1. CaScZn₄ (#216), hafnium substitutional on scandium, 1 out of 4: r2SCAN+D3(BJ)+SOC average DOS within approximately ±0.4 eV of the Fermi level 0.486 states/eV per atom
2. Ni₆InSb (#123): DFT (r2SCAN) (remark: doubtful: the average over energy may be far from the value at the Fermi level itself, and can even change the other way) average DOS within approximately ±0.4 eV of the Fermi level 0.796 states/eV per atom
3. VMoO5 (P4/n), Te substituting for Mo, 1 in 4: DFT-LDA average DOS within approximately ±0.4 eV of the Fermi level 0.241 states/eV per atom, cell spin magnetic moment 0.001 μB, maximum local spin moment 0.000 μB
4. TiTaAl4 (Cmcm): DFT (r2SCAN) average DOS within approximately ±0.4 eV of the Fermi level 0.413 states/eV per atom
5. MgGa5 (C2/m), neutral B interstitial, 36-atom cell: N12 average DOS within approximately ±0.4 eV of the Fermi level 0.369 states/eV per atom
6. SrCuGaSi₂ (#119), neutral carbon interstitial, 25-site supercell: r2SCAN+D4 average DOS within approximately ±0.4 eV of the Fermi level 0.264 states/eV per atom
7. V₃Ru (#63), tantalum substitutional on vanadium (site 1 of 2), 16.7% Ta substitution: DFT (PBEsol) average DOS within approximately ±0.4 eV of the Fermi level 0.682 states/eV per atom
8. LaIrCoO6 (P312), neutral Ir interstitial, 27-atom cell: hybrid DFT (HSE06) average DOS within approximately ±0.4 eV of the Fermi level 0.005 states/eV per atom, cell spin magnetic moment 6 μB, maximum local spin moment 0.935 μB
9. Ni₂AuZn (#123): DFT (r2SCAN) average DOS within approximately ±0.4 eV of the Fermi level 0.725 states/eV per atom, spin polarization around the Fermi energy -56.67 %, maximum local spin moment 0.390 μB
10. Pd₃Se (#63), nitrogen substitutional on selenium, 1 out of 8: DFT (PBEsol) average DOS within approximately ±0.4 eV of the Fermi level 0.648 states/eV per atom
11. RuIn₂ (#123): DFT (PBEsol) average DOS within approximately ±0.4 eV of the Fermi level 0.474 states/eV per atom
12. Zr₃NbAl₂C₂ (#156), neutral niobium on the zirconium site (site 1 of 3), 32-site supercell: r2SCAN+SOC average DOS within approximately ±0.4 eV of the Fermi level 0.363 states/eV per atom